Computed values

formula & case & functional & remark & common logarithm of the reaction rate in s⁻¹ per open site under 1 Torr of reactant gas at 100 °C & common logarithm of the reaction rate in s⁻¹ per open site under 1 Torr of reactant gas at 200 °C & common logarithm of the reaction rate in s⁻¹ per open site under 1 Torr of reactant gas at 300 °C & common logarithm of the reaction rate in s⁻¹ per open site under 1 Torr of reactant gas at 400 °C \\
\hline
OH-terminated α-cristobalite SiO$_2$(101) with 4.9 OH nm⁻² as single silanols & reaction O-H* + POCl3 → O-POCl2* + HCl (first ligand exchange), slab area 1.63 nm² per cell & transition-state theory on RPBE//r2SCAN+rVV10 & r2SCAN+rVV10 missed its lab check on barriers & -26.2 & -20.7 & -17.1 & -14.5 \\